Simulation summary

- amorphous InGaZnO4 with a low mass density of 4.75 g cm⁻³, O atom (neighbours Ga at 1.91 Å (which has 4 O), Zn at 1.95 Å (4 O), In at 2.15 Å (5 O), In at 2.49 Å (5 O); H at 2.24 Å; 2.24 Å from the defect) at interstitial H (charge 0; as H on metal; nearest metals In at 2.3 Å, In at 2.5 Å, In at 2.6 Å, Ga at 2.7 Å and In at 2.8 Å): DFT (r2SCAN) (remark: a learned potential made the glass; the structure isn't a minimum in HSE06; this form is never the stable one in HSE06) isotropic ¹⁷O hyperfine constant a_iso -22.2 MHz, principal value of A(¹⁷O) with the smallest magnitude -8.1 MHz, intermediate-magnitude principal value of the ¹⁷O hyperfine tensor -8.2 MHz, ¹⁷O hyperfine coupling Azz (largest-magnitude principal value) -50.4 MHz